First-principles data

| Compound | Symmetry | System | Method | Remark | Result |
|---|---|---|---|---|---|
| ZnGeTe<sub>2</sub> | R-3m | - | PET-MAD-S 1.6 (machine-learned potential) | - | bulk modulus 53 GPa |
| Ga<sub>2</sub>InScO<sub>6</sub> | P-3m1 | +2% biaxial strain in the (0001) plane | PBEsol | - | energy relative to the unstrained cell 7.391 meV/atom; mean in-plane stress, positive in tension 5.230 GPa |
| B<sub>3</sub>P<sub>2</sub>N | Cmc2<sub>1</sub> | - | PBEsol | - | calculated band gap 1.60 eV |
| Co2HfSi2 | I4/mmm | at 12 GPa | PBEsol | - | density of states within about 0.2 eV of the Fermi level 0.450 states/eV per atom |
| La2ScAlO6 | P4/mmm | at 3 GPa | r2SCAN | - | hole mass (harmonic mean over directions) 0.756 m_e |
| GaLi<sub>2</sub> | Cmcm | +1% biaxial strain in the (010) plane | PET-OMat-S (machine-learned potential) | - | energy relative to the unstrained cell 0.518 meV/atom; mean in-plane stress, positive in tension 0.534 GPa |
| LiSbO<sub>2</sub> | P4mm | - | rev-vdW-DF2 | - | calculated band gap 1.37 eV |
| MgCuSe<sub>2</sub> | R3m | +2% uniaxial strain along [0001] | PET-OMat-S (machine-learned potential) | - | volume 23.9 Å³/atom |
| Hg<sub>3</sub>Mg<sub>3</sub>BeSe<sub>7</sub> | R3m | - | PBEsol+D3(BJ) | doubtful: the gap is so narrow that the bands may be inverted | electron effective mass 0.06 m_e |
| CdCl2-type CoCl2 | R-3m | +0.8% uniaxial strain along [11-20] | B3LYP | - | magnetic moment 1.00 μB/atom |
| Ti2Ag | I4/mmm | at 4.5 GPa | LDA | - | density of states within about 0.2 eV of the Fermi level 0.703 states/eV per atom; mean Fermi velocity 3.411 10⁵ m/s |
| Na<sub>6</sub>NBi | P-6m2 | - | PET-MAD-S 1.6 (machine-learned potential) | - | volume 23.8 Å³/atom |